Simulation summary

rhombohedral CuCdSn2O6 [R3, No. 146] was studied in DFT-PBEsol, where its lattice constant a equals 5.410 Å, its c lattice constant equals 14.31 Å, its mass density equals 6.995 g/cm³, its nearest-neighbor distance averaged over all atoms equals 2.074 Å and its average distance between Sn and its 6 nearest neighbours equals 2.094 Å.

orthorhombic RbTlTe [Pnma, No. 62] was studied in DFT-PBEsol, where its lattice constant a equals 8.104 Å, its cell length b equals 5.110 Å, its c lattice constant equals 11.81 Å, its mass density equals 5.671 g/cm³, its nearest-neighbor distance averaged over all atoms equals 3.307 Å and its closest atom–atom distance equals 3.156 Å.